First-principles data

We ran HSE06 on Sb on N's site in wurtzite GaN (P63mc) (charge +1, spin 1/2, about C1 symmetry, nucleus: Ga with 3 N at 1.91 to 1.94 Å and 1 Sb at 2.42 Å, 2.42 Å from the atom with the most spin) (remark: the isotropic part lacks core polarization) and found that its isotropic ⁶⁹Ga hyperfine coupling a is -34.7 MHz and its axial ⁶⁹Ga hyperfine coupling b (A∥ = a + 2b) is 11.7 MHz.